theta-Al2O3, (F_O–Hf_Al) defect complex, charge -1, spin 1/2, on the O site with 3 Al at a mean 1.83 Å and the Al site with 6 O at a mean 1.93 Å, about C1 symmetry, nucleus: Al with 5 O at 1.85 to 2.03 Å, 2.86 Å from the atom with the most spin by r²SCAN on HSE06 geometries → quadrupole coupling eQVzz/h of ²⁷Al -4.42 MHz, net spin on the atom (in its Voronoi cell) 0.159 electrons
clean GaP(110), reaction GaCl3(g) → GaCl2* + Cl* (dissociative adsorption; GaCl2 goes to the P atom and Cl to the Ga atom) at two bonded surface atoms (bare Ga and bare P), 1.25 nm² cell by transition-state theory on RPBE//r²SCAN+rVV10 (remark: r2SCAN+rVV10 missed its lab check on barriers) → log10 of the rate constant of crossing the barrier in s⁻¹ (from the adsorbed state, 400 °C) 8.5, log10 of the rate constant of crossing the barrier in s⁻¹ (from the adsorbed state, 550 °C) 9.3, log10 of the rate constant of crossing the barrier in s⁻¹ (from the adsorbed state, 700 °C) 9.9
an O vacancy near the interface of orthorhombic HfO2(100) on amorphous SiO2, 0.3 Å into the orthorhombic HfO2 from interface 1 by DFT (r2SCAN) (remark: one site in one model; includes a wider rearrangement of the stack; the same calculation in HSE06 missed its lab check) → transition level above valence band of orthorhombic HfO2 (+2/0) 3.01 eV
transition state in the aqueous oxidation of the Ge-Ge bond of Ge(SiH3)2(OH)-GeH3 (a cluster model of SiGe) by peracetic acid, 3 further explicit waters, etchant at 1 mol/L, one-step oxidation; at this point: 2 Ge-O bonds form, Ge-Ge breaks, O-O breaks and H transfer by ωB97M-V/SMD//B3LYP-D4 → Ge-Ge Wiberg bond order (bond to the leaving group) 0.75, intrinsic atomic orbital charge on the central Ge 0.46 e, intrinsic atomic orbital charge on the leaving Ge 0.32 e, Ge-O Wiberg bond order (forming bond) 0.36
gallium zinc oxide (amorphous, 2 Ga per 1 Zn), 10 O atoms (those within 4 Å of the defect) at an O vacancy (charge +2; the missing O was bonded to 2 Ga and 1 Zn; nearest metals Zn at 2.2 Å, Ga at 2.7 Å, Ga at 3.3 Å, Ga at 3.5 Å and Zn at 3.5 Å) by DFT (r2SCAN) (remark: not checked against measurements; a learned potential made the glass; without the cell's charged background, about 0.2 eV higher per unit of positive charge) → mean initial-state O 1s binding-energy shift (relative to the same atoms without the defect) 0.21 eV
cubic zinc-blende AlN with 16.7% of the cations substituted by Sr and 16.7% by Si, zero stress, one Al32Sr8Si8N48 special quasirandom structure (SQS) by r²SCAN+rVV10 → volume per cation site 23.03 Å³
reaction Al(N(CH3)2)2* → Al(N(CH3)2)* + N(CH3)2* on Al/Rh-terminated RhAl(110) precovered with 11.9 Al per nm², supercell area of 1.01 nm² by rev-vdW-DF2 (remark: this method missed its lab check on clean surfaces' barriers) → activation barrier from the adsorbed reactant 0.77 eV, reverse activation barrier from the separately adsorbed products 1.07 eV, energy of the transition state less that on the clean surface, both relative to the gas 0.40 eV
Ti(0001) with its terrace covered by 3.4 I per nm², etch step *TiI + *I → TiI2(g) (the Ti is an adatom, and takes I from the terrace), 1.19 nm² supercell by r²SCAN+rVV10 (remark: not checked against measurements; r2SCAN+rVV10's magnetism here may be an artefact; the open-shell product is less sure) → reaction energy (to the separated products) 5.00 eV, desorption energy of the gaseous product (from its lowest adsorbed form found) 5.11 eV
polar orthorhombic HfO2 (Pca21, No. 29), (Si_Hf–H_i) defect complex, charge 0, spin 1/2, about C1 symmetry, nucleus: O with 1 H at 1.00 Å and 3 Hf at 2.16 to 2.26 Å, 2.8 Å from the atom with the most spin by DD-PBE0 on HSE06 geometries (remark: this charge is never the stable one; the electron may be partly the host's own) → isotropic ¹⁷O hyperfine coupling a -65.2 MHz, axial ¹⁷O hyperfine coupling b (A∥ = a + 2b) -15.7 MHz, quadrupole coupling eQVzz/h of ¹⁷O -5.39 MHz, net spin on the atom (in its Voronoi cell) 0.086 electrons
gaseous NiBr(NH2), name: amidobromonickel by binary-encounter-Bethe (BEB) theory on G0W0 levels//ωB97X-D3(BJ) (remark: not checked against measurements) → total electron-impact ionization cross section at 70 eV 10.2 Å², total electron-impact ionization cross section at 100 eV 10.1 Å², total electron-impact ionization cross section at 200 eV 8.52 Å², total electron-impact ionization cross section at 500 eV 5.40 Å², total electron-impact ionization cross section at 1000 eV 3.41 Å²
Pt(111): cyclo[CH2CH2CH2CH2CH2]* → cyclo[CH2CH2CH2CH2CH]* + H* by harmonic transition-state theory on r²SCAN+rVV10//rev-vdW-DF2 (remark: the same calculation in rev-vdW-DF2 missed its lab check on barriers) → log10 of the forward rate constant in s⁻¹ (200 °C) 7.6, log10 of the forward rate constant in s⁻¹ (300 °C) 8.6, log10 of the forward rate constant in s⁻¹ (400 °C) 9.2, log10 of the backward rate constant in s⁻¹ (300 °C, per site at unit coverages) 5.2, log10 of the reaction probability per collision from the gas (300 °C) -0.6
CH3O* on (CH3)3CN-precovered Mo(110), 2.9 (CH3)3CN nm⁻², supercell area of 1.75 nm² by RPBE//rev-vdW-DF2 (remark: the same calculation in rev-vdW-DF2 missed its lab check on clean surfaces; the clean surface's cell may differ in width) → change in adsorption energy from the clean surface (positive if weaker) 0.75 eV
bare wurtzite ZnO(10-10), ordered monolayer of the carboxylic acid C3H6O2 (R-COOH → RCOO* + H*, R = ethyl, H* on a surface anion) by r²SCAN+rVV10 on rev-vdW-DF2 geometries (remark: not checked against measurements; a small difference, which magnifies errors) → reaction energy per added molecule (on going from 2.98 to 3.98 per nm², negative if favourable) -1.5 eV, reaction energy per added molecule (on going from 3.98 to 4.47 per nm², negative if favourable) -1.3 eV
the transition state of the gas-phase protolysis BBr3 + PH3 → BBr2PH2 + HBr, singlet path by ωB97X-D3(BJ) → magnitude of the imaginary frequency 985 cm-1, Br-P distance (additional bond between the two reactants) 3.00 Å, Br-P Mayer bond order (additional bond between the two reactants) 0.13, total Hirshfeld charge on the first reactant's atoms -0.22 e
amorphous In-Zn oxide (In:Zn = 5:1), O atom (bonded to 4 In; 3.39 Å from the defect) at an O vacancy holding one H (charge +1; as H on metal; the missing O was bonded to 4 In; nearest metals In at 2.0 Å, In at 2.3 Å, In at 2.5 Å, In at 2.9 Å and Zn at 3.4 Å) by HSE06 on r²SCAN geometries (remark: such values missed their lab check; a learned potential made the glass; the sign means little, as η is near 1) → quadrupole coupling C_Q of ¹⁷O 1.44 MHz
the reaction CoH(PF3)4* → Co(PF3)4* + H* on Si-terminated CoSi2(111) precovered with 4.7 I per nm², 1.49 nm² cell by r²SCAN+rVV10//rev-vdW-DF2 (remark: the same calculation in rev-vdW-DF2 missed its lab check on clean surfaces' barriers) → activation barrier from the adsorbed reactant 0.84 eV, energy of the transition state relative to the gas-phase reactant 0.27 eV, energy of the transition state less that on the clean surface, both relative to the gas -0.09 eV
monoclinic ZrO2, (Mg_Zr–Y_Zr) defect complex, charge 0, spin 1/2, about C1 symmetry, nucleus: O with 3 Zr at 2.06 to 2.16 Å, 3.33 Å from the atom with the most spin by hybrid DFT (HSE06) → principal ¹⁷O hyperfine value (smallest in size) -1.99 MHz, principal ¹⁷O hyperfine value (middle in size) -2.11 MHz, principal ¹⁷O hyperfine value (largest in size) -34.7 MHz, core-polarization part of the isotropic ¹⁷O hyperfine coupling 9.17 MHz
In_2 on clean Ge(100)-p(2×2) with buckled dimers, lowest-energy structure found, unreacted with the surface by rev-vdW-DF2 (remark: the same calculation in r2SCAN+rVV10 missed its lab check; may include a change of the surface itself) → binding energy per atom against isolated adatoms (positive if bound) 0.09 eV, energy to detach one atom as an isolated adatom 0.19 eV, binding energy per atom against free atoms (positive if bound) 2.54 eV
amorphous Ni3Al, melt-quenched, begun with parallel moments, atoms at rest, two spin channels in parallel by LDA + Kubo-Greenwood on PBEsol geometries (remark: the same calculation in PBEsol missed its lab check on glasses; spin mixing could raise it; a learned potential made the glass) → residual resistivity 79.5 μΩ cm
Si3N4 on polar Al0.25Ga0.75N surfaces, Si atom (bonded to 4 N at 1.73 to 1.80 Å; 1.8 Å from the defect's centre; 1.2 Å into the amorphous Si3N4 from the interface at the N face (000-1) of Al0.25Ga0.75N) at an N dangling bond (backed by two Ga and one Al) (charge +1; 0.6 Å into the Al0.25Ga0.75N from the interface at the N face (000-1) of Al0.25Ga0.75N) in a stack by PBEsol ΔSCF on HSE06 geometries (remark: atoms' shifts narrowly missed their lab check; one small model of the interface; the defect has rebonded away from its first site; the frozen core made Si's shifts 12% too large in test molecules) → core-level Si 2p binding-energy shift (relative to the same atom without the defect) 0.66 eV, initial-state part of the Si 2p shift (relative to the same atom without the defect) 0.71 eV, final-state (screening) part of the Si 2p shift (relative to the same atom without the defect) -0.05 eV
4H-SiC, (Be_Si–Sc_Si) defect complex, most stable geometry for each charge state by hybrid DFT (HSE06) (remark: not checked against measurements) → relaxation volume (charge 0) 6.8 Å³, slope of the formation energy with tensile biaxial strain in the (001) plane (charge 0) -154 meV/%, slope of the formation energy with tensile strain under uniaxial stress along [100] (charge 0, minimum over orientations) -134 meV/%, slope of the formation energy with tensile strain under uniaxial stress along [100] (charge 0, maximum over orientations) 79 meV/%
gas-phase ion-pair formation e⁻ + As(NEt2)2(OH) → As(NEt2)2⁺ + OH⁻ + e⁻ by r²SCAN-D4//ωB97X-D3(BJ) (remark: not checked against measurements) → thermochemical threshold energy at 0 K 7.47 eV
indium zinc oxide (amorphous, 2 In per 1 Zn), O atom (bonded to 3 In and 1 Zn; 3.59 Å from the defect) at an O vacancy holding two H (charge +2; as one H on metal and a hydroxyl; the missing O was bonded to 4 In; nearest metals In at 2.1 Å, In at 2.3 Å, In at 2.3 Å, In at 2.7 Å and Zn at 3.7 Å) by HSE06 on r²SCAN geometries (remark: such values missed their lab check; a learned potential made the glass) → quadrupole coupling C_Q of ¹⁷O 1.11 MHz
gas-phase ion-pair formation e⁻ + GeMe3(NSi2H6) → GeMe2(NSi2H6)⁺ + CH3⁻ + e⁻ by CCSD(T)//ωB97X-D3(BJ) (remark: not checked against measurements) → thermochemical threshold energy at 0 K 9.48 eV